Simulation summary

compound; symmetry; functional; ΔEf [eV atom⁻¹]
Y4ZrAl5; P4/mmm; PET-OMat-S (machine-learned potential); -0.40
KLiMgSe2; I-4m2; MACE-MPA-0+D3(BJ) (machine-learned potential); -1.32
WSCl4; P-1; HSE06+D3(BJ); -0.89
Y3Ir2Au; P4/mmm; r2SCAN+D3(BJ)-ATM; -0.92